[r2SCAN ΔSCF on r2SCAN+rVV10 geometries] non-crystalline HfO2 carrying 6.7 OH per nm² of surface, Sn atom (bonded to 4 Cl, and to 2 O of the surface) of intact adsorbed SnCl4, surface coverage 0.84 nm⁻² (remark: its lab check passed, but had no case like this; one small patch, and a learned potential made the glass; its calibration, in a metal, may not carry over): BE(Sn 3d5/2) relative to E_vac of the surface prior to adsorption (single-line experimental calibration) = 491.97 eV